Computed values

PBE run on SnAg2BaSe4 (001) surface (I222), 4.3 Å thick film finished: mean distance to the nearest neighbour = 2.648 Å, distance between the film's outermost nuclei = 2.902 Å, shortest distance between two atoms = 2.528 Å
PBE run on ordered W0.25Mo0.75 (110) surface (Cmme), 3.9 Å thick film finished: mean distance to the nearest neighbour = 2.462 Å, distance between the film's outermost nuclei = 2.272 Å, shortest distance between two atoms = 2.333 Å
PBE run on AuNi2Ir (110) surface (Pmmm), 6.5 Å thick film finished: mean distance to the nearest neighbour = 2.559 Å, distance between the film's outermost nuclei = 4.669 Å, shortest distance between two atoms = 2.472 Å
PBE+D3(BJ) run on WS2 (P6_3/mmc), free-standing 2D crystal, 5 monolayers finished: mean distance to the nearest neighbour = 2.408 Å, height between the outermost atoms = 27.47 Å, mean spacing of the layers = 6.080 Å
PBE+D3(BJ) run on Li4OI2 (I4/mmm), sheet, 3 layers finished: mean distance to the nearest neighbour = 2.188 Å, height between the outermost atoms = 19.81 Å, mean spacing of the layers = 7.537 Å
r2SCAN run on TaAgS3 (110) surface (Cmcm), 13.0 Å thick film finished: mean distance to the nearest neighbour = 2.447 Å, distance between the film's outermost nuclei = 12.77 Å, shortest distance between two atoms = 2.287 Å
PBEsol run on NiCoSi4 (100) surface (P4/nmm), 3.8 Å thick film finished: mean distance to the nearest neighbour = 2.283 Å, distance between the film's outermost nuclei = 2.030 Å, shortest distance between two atoms = 2.263 Å
PBE+D3(BJ) run on SnTaSe4 (P2/m), free-standing 2D crystal, 4 monolayers finished: mean distance to the nearest neighbour = 2.614 Å, height between the outermost atoms = 20.96 Å, mean spacing of the layers = 5.932 Å
PBEsol run on ordered Ga0.6Al0.4As0.6Sb0.4 (11-20) surface (R3m), 6.2 Å thick film finished: mean distance to the nearest neighbour = 2.492 Å, distance between the film's outermost nuclei = 4.963 Å, shortest distance between two atoms = 2.429 Å
PBEsol run on ordered Hf0.5Zr0.5O2 (010) surface (Pc), 15.1 Å thick film finished: mean distance to the nearest neighbour = 2.060 Å, distance between the film's outermost nuclei = 14.30 Å, shortest distance between two atoms = 1.948 Å
PBEsol run on Ta2HfC3 (10-10) surface (P-3m1), 5.5 Å thick film finished: mean distance to the nearest neighbour = 2.039 Å, distance between the film's outermost nuclei = 4.325 Å, shortest distance between two atoms = 1.984 Å
PBE run on TaHfC2 (11-20) surface (R-3m), 6.4 Å thick film finished: mean distance to the nearest neighbour = 2.119 Å, distance between the film's outermost nuclei = 4.757 Å, shortest distance between two atoms = 2.057 Å
PBEsol run on ordered Ga0.8Al0.2As0.8Sb0.2 (010) surface (Cm), 8.2 Å thick film finished: mean distance to the nearest neighbour = 2.457 Å, distance between the film's outermost nuclei = 7.072 Å, shortest distance between two atoms = 2.425 Å
PBEsol run on CsKBr2 (P-3m1), (11-20) surface, 9.4 Å film finished: mean distance to the nearest neighbour = 3.225 Å, distance between the film's outermost nuclei = 6.997 Å, shortest distance between two atoms = 3.126 Å
PBEsol run on Cu2Sb-type AlMnGe (100) surface, 9.6 Å thick film finished: mean distance to the nearest neighbour = 2.473 Å, distance between the film's outermost nuclei = 7.993 Å, shortest distance between two atoms = 2.430 Å
PBE run on ordered Mg0.8Cd0.2Se (11-20) surface (R3m), 4.3 Å thick film finished: mean distance to the nearest neighbour = 2.522 Å, distance between the film's outermost nuclei = 2.709 Å, shortest distance between two atoms = 2.510 Å
PBEsol run on MgGeN2 (11-20) surface (R3m), 4.8 Å thick film finished: mean distance to the nearest neighbour = 1.840 Å, distance between the film's outermost nuclei = 3.558 Å, shortest distance between two atoms = 1.730 Å
LDA run on SnSi2 (110) surface (I4_1/amd), 8.7 Å thick film finished: mean distance to the nearest neighbour = 2.477 Å, distance between the film's outermost nuclei = 7.243 Å, shortest distance between two atoms = 2.361 Å
PBEsol run on CaF2-type CoSi2 (111) surface, 9.2 Å thick film finished: mean distance to the nearest neighbour = 2.287 Å, distance between the film's outermost nuclei = 7.599 Å, shortest distance between two atoms = 2.271 Å
PBE run on HgTe (10-10) surface (P3_221), 17.8 Å thick film finished: mean distance to the nearest neighbour = 2.734 Å, distance between the film's outermost nuclei = 17.55 Å, shortest distance between two atoms = 2.674 Å
rVV10 run on WMoSe4 (Pmma), sheet, 2 layers finished: mean distance to the nearest neighbour = 2.574 Å, height between the outermost atoms = 10.00 Å, mean spacing of the layers = 6.608 Å
r2SCAN run on W7Ti (010) surface (Cmmm), 6.7 Å thick film finished: mean distance to the nearest neighbour = 2.693 Å, distance between the film's outermost nuclei = 4.613 Å, shortest distance between two atoms = 2.670 Å
PBEsol run on CoTa2 (101) surface (I4/mcm), 9.5 Å thick film finished: mean distance to the nearest neighbour = 2.489 Å, distance between the film's outermost nuclei = 7.989 Å, shortest distance between two atoms = 2.388 Å
rev-vdW-DF2 run on WSeTe (P6_3mc), free-standing 2D crystal, 2 monolayers finished: mean distance to the nearest neighbour = 2.615 Å, height between the outermost atoms = 10.32 Å, mean spacing of the layers = 6.805 Å
r2SCAN run on MoVN2 (10-10) surface (P-3m1), 9.6 Å thick film finished: mean distance to the nearest neighbour = 2.033 Å, distance between the film's outermost nuclei = 8.531 Å, shortest distance between two atoms = 1.944 Å
r2SCAN run on HfGeO4 (100) surface (Cmmm), 6.5 Å thick film finished: mean distance to the nearest neighbour = 1.878 Å, distance between the film's outermost nuclei = 6.245 Å, shortest distance between two atoms = 1.756 Å
PBEsol run on rock-salt TiN (001) surface, 6.3 Å thick film finished: mean distance to the nearest neighbour = 2.041 Å, distance between the film's outermost nuclei = 4.347 Å, shortest distance between two atoms = 1.974 Å
PBEsol run on BeGePAs (11-20) surface (R3m), 5.6 Å thick film finished: mean distance to the nearest neighbour = 2.220 Å, distance between the film's outermost nuclei = 4.283 Å, shortest distance between two atoms = 2.141 Å
PBE run on Al5Ni4Co (110) surface (P4/m), 9.1 Å thick film finished: mean distance to the nearest neighbour = 2.438 Å, distance between the film's outermost nuclei = 8.060 Å, shortest distance between two atoms = 2.380 Å
PBE run on Ru2TaTi (100) surface (Pmma), 8.9 Å thick film finished: mean distance to the nearest neighbour = 2.620 Å, distance between the film's outermost nuclei = 6.751 Å, shortest distance between two atoms = 2.537 Å
r2SCAN run on ZrSiC2 (10-10) surface (P6_3mc), 11.4 Å thick film finished: mean distance to the nearest neighbour = 1.935 Å, distance between the film's outermost nuclei = 11.15 Å, shortest distance between two atoms = 1.790 Å
PBE+D3(BJ) run on HfSSe (R3m), free-standing 2D crystal, 2 monolayers finished: mean distance to the nearest neighbour = 2.599 Å, height between the outermost atoms = 9.461 Å, mean spacing of the layers = 6.216 Å